BaLa5Sb6 [C2/m] was studied in BEEF-vdW, where its electronic DOS in a window of about ±0.4 eV centered on the Fermi energy equals 0.614 states/eV per atom.